Calculated properties

When the 121Sb Mössbauer spectrum of Sb2Te (Cmcm) is calculated with r2SCAN+rVV10, the mean isomer shift against InSb is -3.24 mm/s.

We ran DFT (r2SCAN) on monoclinic Co2 Ni8 Pt1 (C2/m) and found that its bulk modulus is 224 GPa.

When monoclinic C6 Nb1 Ta5 (C2/m) is calculated with DFT (r2SCAN), the states at the Fermi level per eV per atom of its element (Ta 5d) is 0.38, the states at the Fermi level per eV per atom of its element (Nb 4d) is 0.54 and the states at the Fermi level per eV per atom of its element (C 2p) is 0.13.

We ran DFT (r2SCAN) on orthorhombic Cu1 Pd1 Pt1 Se4 (Imma) and found that its electrons per atom (filled shells, Se 4p) is 4.4 and its band centre from the Fermi level (filled shells, Se 4p) is -4.09 eV.

When Y8Ga3Te4Se (R-3m) is calculated with r2SCAN+rVV10, the interband ε2 (3 eV) is 8.7 and the interband ε2 (5 eV) is 8.9.

When orthorhombic Ba3 Cl2 O4 Te1 (Amm2) is calculated with r2SCAN + spin-orbit coupling, the valence spin splitting is 12 meV and the conduction spin splitting is 68 meV.

When tetragonal Ni15 Si4 Zn1 (P4/mmm) is calculated with DFT (r2SCAN), the formation energy is -0.37 eV/atom.

We ran r2SCAN+rVV10 on orthorhombic Po1 Se2 Y2 (Immm) and found that its electron density of states mass is 1.0 m_e, its effective density of conduction states at 300 K is 2.7e+19 per cm³, its distance to the next conduction band is 0.37 eV, its hole mass is 0.39 m_e, its hole density of states mass is 0.54 m_e and its effective density of valence states at 300 K is 1e+19 per cm³.

When monoclinic Ho1 O2 Pm1 Te1 (P21/m) is calculated with hybrid DFT (HSE06) (remark: 4f levels left out), the theoretical least direct gap is 3.08 eV, the theoretical band gap with spin-orbit coupling is 2.38 eV and the theoretical least direct gap with spin-orbit coupling is 2.99 eV.

We ran r2SCAN+rVV10 on tetragonal Au2 F12 Ra1 (P-4m2) and found that its distance to the next valence band is 0.00 eV.

We ran DFT (r2SCAN) on tetragonal Mn1 Ru3 Si2 (P4/mmm) and found that its states at the Fermi level is 0.43 per eV per atom.

We ran DFT (r2SCAN) on La5Mg4Zn4 (I4/m) and found that its states at the Fermi level per eV per atom of its element (La 5d) is 1.31, its states at the Fermi level per eV per atom of its element (La 4f) is 0.12 and its states at the Fermi level per eV per atom of its element (Zn 3d) is 0.010.